Simulation summary

- V_O with added H near the a-SiO2/a-InGaZnO4 interface (model 2), 0.5 Å into the amorphous InGaZnO4 from interface 2: r²SCAN (remark: one site in one model; the defect moves or rebonds away from this site; a lower structure may be missing; the passivant doesn't stay bonded at the defect; binding against interstitial H probably comes from the glass's unlike sites, not an attraction; includes a wider rearrangement of the stack; not checked against measurements) binding energy of H relative to interstitial H at 5.0 Å into the amorphous SiO2, positive for bound, E_F at the a-InGaZnO4 midgap -0.11 eV